Simulation summary

| crystal | symmetry | theory | energy of formation [eV/atom] |
|---|---|---|---|
| FeNbRh2 | P4/mmm | DFT (PBEsol) | -0.2 |
| Ag3KRb2Sb2 | R-3m | DFT (PBEsol) | -0.3 |